DFT results

Within r2SCAN+rVV10, BiLi$_7$S$_2$ (P4$_1$2$_1$2) is found to have a magnetic moment of 0.00 μB/atom.
MgLiNaSiTe$_4$ (P2$_1$/c) was studied in HSE, where its magnetic moment equals 0.00 μB/atom.
MgS (F-43m) was studied in r2SCAN+rVV10, where its magnetic moment equals 0.00 μB/atom.
Within r²SCAN, ThMnAsN (P4/nmm) is found to have a magnetic moment of 0.00 μB/atom.
Within r²SCAN, Be$_2$Co$_5$FeTa$_2$ (P4/mbm) is found to have a magnetic moment of 0.63 μB/atom.
Within r2SCAN+U+rVV10, Re$_2$W$_5$O$_{22}$ (P$\bar{1}$) is found to have a magnetic moment of 0.00 μB/atom.
Within r²SCAN, MgLi$_2$GeS$_4$ (I$\bar{4}$) is found to have a magnetic moment of 0.00 μB/atom.
Within r²SCAN, Sn(PO$_4$)(OH)·H$_2$O (P$\bar{1}$) is found to have a magnetic moment of 0.00 μB/atom.
Within r2SCAN+U, VTiO$_4$ (I4$_1$md) (remark: the magnetic order is undecided) is found to have a magnetic moment of 0.17 μB/atom.
Within r²SCAN, AgCu$_4$La (F$\bar{4}$3m) is found to have a magnetic moment of 0.00 μB/atom.
Bi$_2$CaO$_5$ (Pbca) was studied in r²SCAN, where its magnetic moment equals 0.00 μB/atom.
Within r²SCAN, TaHfLaO$_6$ (Pmc2$_1$) is found to have a magnetic moment of 0.00 μB/atom.
tetragonal VPrO$_4$ (I4$_1$/amd) was studied in r²SCAN (remark: 4f moments left out), where its magnetic moment equals 0.00 μB/atom.
WTl$_2$O$_6$ (Aea2) was studied in r²SCAN, where its magnetic moment equals 0.00 μB/atom.
Within r2SCAN+U, Zn2Mo3O8 (P63mc) is found to have a magnetic moment of 0.00 μB/atom.
Within r²SCAN, RbKPd4 (F-43m) is found to have a magnetic moment of 0.00 μB/atom.